Simulation summary

When N-decorated O vacancy near the interface of amorphous Al₂O₃ on amorphous In₃GaZn₂O₈ (depth in a-In₃GaZn₂O₈ = 0.4 Å, relative to interface 1) is calculated with HSE06 hybrid DFT (remark: one site in one model; one charge is only metastable; the glass itself may hold the carrier; this method missed its lab check), the transition level above valence band of amorphous In3GaZn2O8 (0/-1) is 2.33 eV. When interstitial oxygen near the interface between amorphous HfO₂ and the underlying amorphous In₃GaZn₂O₈ (1.8 Å into the amorphous In3GaZn2O8 from interface 1, bonded to 1 Hf + 1 In + 1 O at charge +2, bonded to 2 Hf + 1 Zn at charge -2) is calculated with HSE06 hybrid DFT (remark: one site in one model; a metastable level; the glass itself may hold the carrier; its depth differs with its charge; this method missed its lab check), the transition level above valence band of amorphous In3GaZn2O8 (0/-1) is 2.02 eV, the transition level below conduction band of amorphous In3GaZn2O8 (0/-1) is 0.24 eV, the transition level above valence band of amorphous HfO2 (0/-1) is 2.36 eV and the transition level below conduction band of amorphous HfO2 (0/-1) is 3.19 eV.